Computed values

* F_O in low-density a-InGaZnO4 (5.24 g/cm³), mean value over the sites: HISS (remark: a learned potential made the glass; not checked against measurements) O-vacancy filling reaction energy vs. ½F2 (q_empty = 0, q_filled = +1, EF at CBM, favorable below zero) -4.29 eV, O-vacancy filling reaction energy vs. ½F2 (q_empty = +2, q_filled = +1, EF at CBM, favorable below zero) -5.32 eV